DFT results

Within PBEsol, the (100) face of PtPdSi in I-4m2, #119 (4.0 Å film) (remark: doubtful) is found to have an average DOS within approximately ±0.2 eV of the Fermi level of 0.422 states/eV per atom.

Within r2SCAN+D3(BJ), SnSTe in P3m1, #156 is found to have an atomic volume of 27.4 Å³/atom.